HSE06 run on Sr2La2ZnW2O12 (R-3m) finished: calculated band gap = 4.4 eV
HSE06 run on lithium scandium telluride (LiScTe2) (Pmma) finished: calculated band gap = 0.0 eV